Computed values

Crystal, System, Method, Remark, Segregation energy relative to the middle of the film (negative = favorable) [eV per Y]
free-standing rutile (P42/mnm) TiO2(110) slab with 6 cation layers, "2×1 lateral cell (38 Å²), no adsorbates, 1 substitutional Y at Ti sites and 1 H_i, dopants in the subsurface cation layer", LDA on r2SCAN+rVV10 geometries, the same calculation in r2SCAN+rVV10 missed its lab check, -0.062